{"formula": "BaPd3Au9", "sg": "C2/m, #12", "xc": "r²SCAN", "Im ε_inter at ħω = 3 eV": 11, "Im ε_inter at ħω = 5 eV": 5.5}
{"formula": "ZrNbGe", "sg": "I4/mmm, #139", "xc": "r²SCAN", "Im ε_inter at ħω = 0.5 eV": 39, "Im ε_inter at ħω = 0.75 eV": 36, "Im ε_inter at ħω = 1 eV": 35, "Im ε_inter at ħω = 1.25 eV": 28, "Im ε_inter at ħω = 1.5 eV": 26, "Im ε_inter at ħω = 2 eV": 26}
{"formula": "A15 Nb3Si", "sg": "Pm-3n, #223", "xc": "r²SCAN", "Im ε_inter at ħω = 0.5 eV": 83, "Im ε_inter at ħω = 0.75 eV": 56, "Im ε_inter at ħω = 1 eV": 43, "Im ε_inter at ħω = 1.25 eV": 51, "Im ε_inter at ħω = 1.5 eV": 36, "Im ε_inter at ħω = 2 eV": 25}
{"formula": "AgSn2GeSe4", "sg": "P2/m", "xc": "r²SCAN", "Im ε_inter at ħω = 0.5 eV": 10, "Im ε_inter at ħω = 0.75 eV": 12, "Im ε_inter at ħω = 1 eV": 15, "Im ε_inter at ħω = 1.25 eV": 24, "Im ε_inter at ħω = 1.5 eV": 25, "Im ε_inter at ħω = 2 eV": 27}
{"formula": "Au4InBi", "sg": "F-43m", "xc": "r²SCAN", "Im ε_inter at ħω = 3 eV": 16, "Im ε_inter at ħω = 5 eV": 6.4}
{"formula": "Y2Pd5Au", "sg": "I4/mmm", "xc": "r²SCAN", "Im ε_inter at ħω = 3 eV": 19, "Im ε_inter at ħω = 5 eV": 9.0}
{"formula": "Pd4Cu4Ag", "sg": "P-1", "xc": "r²SCAN", "Im ε_inter at ħω = 3 eV": 10, "Im ε_inter at ħω = 5 eV": 5.7}
{"formula": "La4RhPTe2", "sg": "P2/m, #10", "xc": "r²SCAN+rVV10", "Im ε_inter at ħω = 3 eV": 9.3, "Im ε_inter at ħω = 5 eV": 9.9}
{"formula": "Ba2Ag3AuBi4", "sg": "P-4m2, #115", "xc": "r²SCAN+rVV10", "Im ε_inter at ħω = 3 eV": 13, "Im ε_inter at ħω = 5 eV": 6.4}
{"formula": "Sr2AgZn4In3", "sg": "P-4m2, #115", "xc": "r²SCAN", "Im ε_inter at ħω = 3 eV": 10, "Im ε_inter at ħω = 5 eV": 4.4}
{"formula": "NbV4Mo3", "sg": "Pmmm, #47", "xc": "r²SCAN", "Im ε_inter at ħω = 3 eV": 23, "Im ε_inter at ħω = 5 eV": 15}
{"formula": "Ni2IrPdAl4", "sg": "R-3m, #166", "xc": "r²SCAN", "Im ε_inter at ħω = 0.5 eV": 71, "Im ε_inter at ħω = 0.75 eV": 73, "Im ε_inter at ħω = 1 eV": 43, "Im ε_inter at ħω = 1.25 eV": 19, "Im ε_inter at ħω = 1.5 eV": 12, "Im ε_inter at ħω = 2 eV": 7.2}
{"formula": "Ba2Sn3Bi4", "sg": "P-1, #2", "xc": "r²SCAN+rVV10", "Im ε_inter at ħω = 0.5 eV": 80, "Im ε_inter at ħω = 0.75 eV": 42, "Im ε_inter at ħω = 1 eV": 25, "Im ε_inter at ħω = 1.25 eV": 19, "Im ε_inter at ħω = 1.5 eV": 18, "Im ε_inter at ħω = 2 eV": 16}
{"formula": "VMnFeRu", "sg": "F-43m, #216", "xc": "r²SCAN", "Im ε_inter at ħω = 0.5 eV": 71, "Im ε_inter at ħω = 0.75 eV": 62, "Im ε_inter at ħω = 1 eV": 67, "Im ε_inter at ħω = 1.25 eV": 50, "Im ε_inter at ħω = 1.5 eV": 49, "Im ε_inter at ħω = 2 eV": 36}
{"formula": "TiIrPtGa", "sg": "I-4m2, #119", "xc": "r²SCAN", "Im ε_inter at ħω = 0.5 eV": 44, "Im ε_inter at ħω = 0.75 eV": 32, "Im ε_inter at ħω = 1 eV": 30, "Im ε_inter at ħω = 1.25 eV": 32, "Im ε_inter at ħω = 1.5 eV": 25, "Im ε_inter at ħω = 2 eV": 22}
{"formula": "Pt2AgGe4", "sg": "C2/m, #12", "xc": "r²SCAN", "Im ε_inter at ħω = 0.5 eV": 66, "Im ε_inter at ħω = 0.75 eV": 52, "Im ε_inter at ħω = 1 eV": 44, "Im ε_inter at ħω = 1.25 eV": 39, "Im ε_inter at ħω = 1.5 eV": 25, "Im ε_inter at ħω = 2 eV": 16}
{"formula": "Y2CoAl4Si2", "sg": "I4/mmm", "xc": "r²SCAN", "Im ε_inter at ħω = 3 eV": 19, "Im ε_inter at ħω = 5 eV": 13}
{"formula": "Hf3Zr3NiBi2", "sg": "P-62m, #189", "xc": "r²SCAN", "Im ε_inter at ħω = 0.5 eV": 30, "Im ε_inter at ħω = 0.75 eV": 31, "Im ε_inter at ħω = 1 eV": 28, "Im ε_inter at ħω = 1.25 eV": 29, "Im ε_inter at ħω = 1.5 eV": 27, "Im ε_inter at ħω = 2 eV": 18}
{"formula": "Ta2IrPd", "sg": "P4/mmm, #123", "xc": "r²SCAN", "Im ε_inter at ħω = 3 eV": 16, "Im ε_inter at ħω = 5 eV": 12}
{"formula": "Sr3Ni2Ir7", "sg": "R-3m, #166", "xc": "r²SCAN", "Im ε_inter at ħω = 3 eV": 11, "Im ε_inter at ħω = 5 eV": 6.5}
{"formula": "ScRhIn", "sg": "Pnma", "xc": "r²SCAN", "Im ε_inter at ħω = 3 eV": 16, "Im ε_inter at ħω = 5 eV": 7.4}
{"formula": "LaRhIrSi2", "sg": "I-4m2, #119", "xc": "r²SCAN", "Im ε_inter at ħω = 3 eV": 13, "Im ε_inter at ħω = 5 eV": 9.3}
{"formula": "BaIrSb2", "sg": "R-3m, #166", "xc": "r²SCAN+rVV10", "Im ε_inter at ħω = 0.5 eV": 21, "Im ε_inter at ħω = 0.75 eV": 20, "Im ε_inter at ħω = 1 eV": 14, "Im ε_inter at ħω = 1.25 eV": 7.5, "Im ε_inter at ħω = 1.5 eV": 9.9, "Im ε_inter at ħω = 2 eV": 8.9}
{"formula": "Mg4Pt3", "sg": "R-3m, #166", "xc": "r²SCAN", "Im ε_inter at ħω = 0.5 eV": 49, "Im ε_inter at ħω = 0.75 eV": 52, "Im ε_inter at ħω = 1 eV": 48, "Im ε_inter at ħω = 1.25 eV": 39, "Im ε_inter at ħω = 1.5 eV": 23, "Im ε_inter at ħω = 2 eV": 17}
{"formula": "TaNiAl", "sg": "Imma", "xc": "r²SCAN", "Im ε_inter at ħω = 0.5 eV": 76, "Im ε_inter at ħω = 0.75 eV": 52, "Im ε_inter at ħω = 1 eV": 35, "Im ε_inter at ħω = 1.25 eV": 32, "Im ε_inter at ħω = 1.5 eV": 29, "Im ε_inter at ħω = 2 eV": 21}
{"formula": "La4CoAu2", "sg": "C2/m, #12", "xc": "r²SCAN", "Im ε_inter at ħω = 0.5 eV": 88, "Im ε_inter at ħω = 0.75 eV": 55, "Im ε_inter at ħω = 1 eV": 37, "Im ε_inter at ħω = 1.25 eV": 28, "Im ε_inter at ħω = 1.5 eV": 22, "Im ε_inter at ħω = 2 eV": 16}
{"formula": "La2GaSi3", "sg": "Imm2", "xc": "r²SCAN", "Im ε_inter at ħω = 3 eV": 15, "Im ε_inter at ħω = 5 eV": 8.7}
{"formula": "Rh2Ti4S9", "sg": "P-3c1", "xc": "r²SCAN", "Im ε_inter at ħω = 3 eV": 9.4, "Im ε_inter at ħω = 5 eV": 8.0}
{"formula": "Sr2AuGa4Al3", "sg": "P-4m2, #115", "xc": "r²SCAN", "Im ε_inter at ħω = 3 eV": 17, "Im ε_inter at ħω = 5 eV": 5.0}
{"formula": "Sc3Rh2Al", "sg": "P4/mmm, #123", "xc": "r²SCAN", "Im ε_inter at ħω = 0.5 eV": 37, "Im ε_inter at ħω = 0.75 eV": 29, "Im ε_inter at ħω = 1 eV": 28, "Im ε_inter at ħω = 1.25 eV": 29, "Im ε_inter at ħω = 1.5 eV": 23, "Im ε_inter at ħω = 2 eV": 16}
{"formula": "Ir3PdGe4", "sg": "Pm", "xc": "r²SCAN", "Im ε_inter at ħω = 3 eV": 16, "Im ε_inter at ħω = 5 eV": 12}
{"formula": "ScCu2Zn9", "sg": "I41/amd, #141", "xc": "r²SCAN", "Im ε_inter at ħω = 0.5 eV": 89, "Im ε_inter at ħω = 0.75 eV": 65, "Im ε_inter at ħω = 1 eV": 48, "Im ε_inter at ħω = 1.25 eV": 35, "Im ε_inter at ħω = 1.5 eV": 30, "Im ε_inter at ħω = 2 eV": 26}